First-principles data

PBEsol ΔSCF on r²SCAN+rVV10 geometries predicts that an O atom (in C2H6InO3; bonded to 2 O) of the adsorbed product of the step O-InMe2* + O3 → O-InMe(OOOMe)* (earlier: InMe3 binds at O-H and loses Me as CH4) on hydroxylated α-cristobalite SiO₂(101) (single silanols, 4.9 OH/nm²) (coverage 0.61 per nm²) (remark: its lab check passed, but had no case like this; the product may have lower forms) has a binding energy Eb of the oxygen 1s level with respect to the vacuum level of the surface without adsorbates (calibrated to one measured line) of 540.51 eV and an EB(O 1s) − EB(substrate O 1s) of 2.57 eV.